Within r2SCAN with spin–orbit coupling, Pb2MgCl6 [P42/mnm] is found to have a SOC-induced valence-band spin splitting of 0.00 meV, a valence-band linear Rashba/Dresselhaus spin-splitting coefficient of 0.00 eV Å, a conduction-electron spin splitting of 0.00 meV and a conduction-band spin-splitting coefficient α of 0.00 eV Å.
Ba$_3$Zn$_3$TeO$_{14}$P$_2$ [P321] was studied in r2SCAN with spin–orbit coupling, where its SOC-induced valence-band spin splitting equals 0.00 meV and its conduction-electron spin splitting equals 0.00 meV.
Pb$_2$CaRb$_3$Cl$_9$ [P$\bar{3}$m1] was studied in r2SCAN with spin–orbit coupling, where its SOC-induced valence-band spin splitting equals 0.00 meV, its valence-band linear Rashba/Dresselhaus spin-splitting coefficient equals 0.00 eV Å, its conduction-electron spin splitting equals 0.00 meV and its conduction-band spin-splitting coefficient α equals 0.00 eV Å.
Within r2SCAN with spin–orbit coupling, Cd$_2$CaO$_3$ [P$\bar{3}$m1] is found to have a SOC-induced valence-band spin splitting of 0.00 meV, a valence-band linear Rashba/Dresselhaus spin-splitting coefficient of 0.00 eV Å, a conduction-electron spin splitting of 0.00 meV and a conduction-band spin-splitting coefficient α of 0.00 eV Å.
Cd$_4$MgS$_5$ [R3m] was studied in r2SCAN with spin–orbit coupling, where its SOC-induced valence-band spin splitting equals 0.00 meV and its conduction-electron spin splitting equals 0.00 meV.
Within r2SCAN with spin–orbit coupling, CdAg$_2$Cl$_4$ [I$\bar{4}$2m] is found to have a SOC-induced valence-band spin splitting of 5 meV, a valence-band linear Rashba/Dresselhaus spin-splitting coefficient of 0.11 eV Å and a conduction-electron spin splitting of 0.00 meV.
Within r2SCAN with spin–orbit coupling, TiBa$_2$Se$_4$ [Pnma] is found to have a SOC-induced valence-band spin splitting of 0.00 meV, a valence-band linear Rashba/Dresselhaus spin-splitting coefficient of 0.00 eV Å, a conduction-electron spin splitting of 0.00 meV and a conduction-band spin-splitting coefficient α of 0.00 eV Å.
Within r2SCAN with spin–orbit coupling, ZnBa$_2$S$_3$ [Pnma] is found to have a SOC-induced valence-band spin splitting of 0.00 meV, a valence-band linear Rashba/Dresselhaus spin-splitting coefficient of 0.00 eV Å, a conduction-electron spin splitting of 0.00 meV and a conduction-band spin-splitting coefficient α of 0.00 eV Å.
BaLaCuTe3 [P21/m] was studied in r2SCAN with spin–orbit coupling, where its SOC-induced valence-band spin splitting equals 0.00 meV, its valence-band linear Rashba/Dresselhaus spin-splitting coefficient equals 0.00 eV Å, its conduction-electron spin splitting equals 0.00 meV and its conduction-band spin-splitting coefficient α equals 0.00 eV Å.
Ce$_2$N$_2$Te [I4/mmm] was studied in r2SCAN with spin–orbit coupling, where its SOC-induced valence-band spin splitting equals 0.00 meV, its valence-band linear Rashba/Dresselhaus spin-splitting coefficient equals 0.00 eV Å, its conduction-electron spin splitting equals 0.00 meV and its conduction-band spin-splitting coefficient α equals 0.00 eV Å.
CsTlRe2O8 [P-3m1] was studied in r2SCAN with spin–orbit coupling, where its SOC-induced valence-band spin splitting equals 0.00 meV, its valence-band linear Rashba/Dresselhaus spin-splitting coefficient equals 0.00 eV Å, its conduction-electron spin splitting equals 0.00 meV and its conduction-band spin-splitting coefficient α equals 0.00 eV Å.
PbS [P6$_3$/m] was studied in r2SCAN with spin–orbit coupling, where its SOC-induced valence-band spin splitting equals 0.00 meV, its valence-band linear Rashba/Dresselhaus spin-splitting coefficient equals 0.00 eV Å, its conduction-electron spin splitting equals 0.00 meV and its conduction-band spin-splitting coefficient α equals 0.00 eV Å.
Within r2SCAN with spin–orbit coupling, BaRbAs [Pnma] is found to have a SOC-induced valence-band spin splitting of 0.00 meV, a valence-band linear Rashba/Dresselhaus spin-splitting coefficient of 0.00 eV Å, a conduction-electron spin splitting of 0.00 meV and a conduction-band spin-splitting coefficient α of 0.00 eV Å.
Within r2SCAN with spin–orbit coupling, Hf$_3$Sr$_2$S$_8$ [C2/m] is found to have a SOC-induced valence-band spin splitting of 0.00 meV, a valence-band linear Rashba/Dresselhaus spin-splitting coefficient of 0.00 eV Å, a conduction-electron spin splitting of 0.00 meV and a conduction-band spin-splitting coefficient α of 0.00 eV Å.
C$_{19}$H$_{14}$F$_2$O$_5$ [P$\bar{1}$] was studied in r2SCAN with spin–orbit coupling, where its SOC-induced valence-band spin splitting equals 0.00 meV, its valence-band linear Rashba/Dresselhaus spin-splitting coefficient equals 0.00 eV Å, its conduction-electron spin splitting equals 0.00 meV and its conduction-band spin-splitting coefficient α equals 0.00 eV Å.
In$_2$Ba$_3$As$_4$ [C2/c] was studied in r2SCAN with spin–orbit coupling, where its SOC-induced valence-band spin splitting equals 0.00 meV, its valence-band linear Rashba/Dresselhaus spin-splitting coefficient equals 0.00 eV Å, its conduction-electron spin splitting equals 0.00 meV and its conduction-band spin-splitting coefficient α equals 0.00 eV Å.